{"formula": "ZrSn2O6", "sg": "P-31m, #162", "xc": "r2SCAN", "bulk modulus B0 [GPa]": 202}
{"formula": "Ni3O4", "sg": "Cmmm, #65", "xc": "r2SCAN+U", "bulk modulus B0 [GPa]": 165}